With r²SCAN+rVV10, we obtain for tetragonal MgHg2CdSe4 [#121] a K0 of 52 GPa. With r2SCAN, we obtain for Ba8Hf6O19 [P4/mmm] a ⟨γ⟩_Wulff of 0.65 J/m2, an area fraction of the dominant facet family in the Wulff shape of 60 %, a flatness of the Wulff polyhedron of 3, an elongation of the Wulff polyhedron of 1 and a 5 nm particle formation energy of -3.368 eV atom⁻¹. Calculations on trigonal TeSe3 [#152] with HSE06 yield a theoretical electronic band gap of 1.05 eV. Calculations on the (110) surface plane of half-Heusler NiZnSb with RPBE (remark: on (110), nearest to Ni) yield a RPBE dissociative adsorption energy of CH4 (adjacent fragments) of 1.30 eV.